First-principles data

HSE run on rhombohedral Al1 Li1 O6 Pb1 Sn1 (R3, #146) (remark: doubtful: it includes the strain energy of another functional's geometry) finished: enthalpy of mixing ΔH_mix from the R3 end members LiAlPb₂O₆ and LiAlSn₂O₆ = -4.161 meV per atom